Computed values

Q: What does r²SCAN+rVV10 give for (001)-oriented polar orthorhombic ZrO2 (space group Pca2_1) between short-circuited titanium-terminated TiN(111) electrodes (8 cation planes thick, rock-salt TiN strained to fit the film, abrupt single-domain model, polarization counted from cubic fluorite, with 1/2 O removed for each outermost cation at its top interface, at the bottom electrode) (remark: this method missed its lab check; a band edge is near the Fermi level in r2SCAN+rVV10, so carriers may spill into the film; includes any change in the interface's bonding)?
A: The effective screening length λ is 0.025 Å.